Computed values

compound  case  theory  remark  mean length of the stretching bonds [Å]  Cartesian force constant between the bond's two atoms (along the bond) [eV/Å²]  hydrogen-bond length from H to Cl [Å]
α-cristobalite SiO$_2$(101) slab bearing 4.9 single silanols (≡Si-OH) per square nanometer of surface  band of the O-H stretch of hydrogen-bonded OH bonded to Si (one mode per cell) at the reacting site after the step O-SiMe3* + HfCl4 → O-HfCl3* + SiMe3Cl (earlier: SiMe3(NMe2) binds at O-H and loses NMe2 as HNMe2), simulation cell of 1.6 nm²  r²SCAN+rVV10  the product may have lower forms  0.969  45.3  2.26